Computed values

RPBE ΔSCF on r2SCAN+rVV10 geometries predicts that a C atom (bonded to O and Co; one of 3 alike) of intact adsorbed dicobalt hexacarbonyl tert-butylacetylene on bare RuAl(110) surface (coverage 1.00 per nm²) (remark: its lab check passed, but had no case like this; at best metastable, as a reacted form is lower) has a core-level C 1s binding energy (from the Fermi level, calibrated to one measured line) of 286.18 eV.
HSE06 ΔSCF on r2SCAN+rVV10 geometries predicts that a C atom (in C3H6O2; bonded to 2 O and C, and to Si of the surface) of reacted EtCOOH (inserted into a surface Si-Si bond) on (OH + H)/Si(100)-(2×1) (one pair per dimer, all OH on one side of the row) (coverage 0.85 per nm²) (remark: other products may be lower) has a core-level C 1s binding energy (from the vacuum level of the adsorbate-free surface, calibrated to one measured line) of 291.83 eV.
r2SCAN ΔSCF on r2SCAN+rVV10 geometries predicts that a C atom (bonded to 3 H and C) of intact adsorbed butanal on bare Ru(0001) (coverage 0.99 per nm²) (remark: its lab check passed, but had no case like this; the hole is probably overscreened in this small cell; a charge-transfer final state, so the main line may lie higher) has a core-level C 1s binding energy (from the Fermi level, calibrated to one measured line) of 284.93 eV.
HSE06 ΔSCF on r2SCAN+rVV10 geometries predicts that a C atom (bonded to H and 2 C) of intact adsorbed acetylacetone (enol) on (-111)-oriented monoclinic HfO2 after surface hydroxylation (2.3 × 10¹⁴ terminal and 2.3 × 10¹⁴ bridging OH groups/cm²) (coverage 0.76 per nm²) (remark: its lab check passed, but had no case like this; at best metastable, as a reacted form is lower; a bond of the surface opens) has a core-level C 1s binding energy (from the vacuum level of the adsorbate-free surface, calibrated to one measured line) of 288.86 eV.